First-principles data

Q: What does r2SCAN+D3(BJ)-ATM give for the (100) surface of Ga3Al2P5 (Imm2) (5.8 Å film) (remark: doubtful: it includes the strain energy of another functional's geometry)?
A: The surface energy γ is 1.15 J/m².

Task: estimate the r2SCAN+rVV10 result for a Ba₂BiNbO₆(010) slab (C2/m) (9.0 Å film).
Answer: surface energy γ 1.03 J/m²

Task: estimate the PBEsol result for the (110) surface of pyrite PdN2 (Pa-3) (6.9 Å film) (remark: doubtful: a label or description may not fit the structure that was computed).
Answer: surface energy γ -0.35 J/m²

Task: estimate the LDA result for a TiMo₂Al₂(100) slab (P4/mbm) (13.5 Å film) (remark: doubtful: it includes the strain energy of another functional's geometry).
Answer: surface energy γ 2.89 J/m²

Q: What does PBEsol give for a MgNi₃(0001) slab (P6₃/mmc) (6.2 Å film)?
A: The surface energy γ is 1.81 J/m².

Q: What does r2SCAN+SOC give for a Ta₃Ru(110) slab (Fm-3m) (6.8 Å film) (remark: doubtful: it includes the strain energy of another functional's geometry)?
A: The surface energy γ is 2.83 J/m².

Task: estimate the SevenNet-0 (machine-learned potential) result for a FePt₃Ga(010) slab (C2/c) (21.7 Å film).
Answer: surface energy γ 1.39 J/m²

Q: What does PET-OMat-S (machine-learned potential) give for the (010) surface of Y2Ni2Ga (Immm) (13.2 Å film)?
A: The surface energy γ is 1.30 J/m².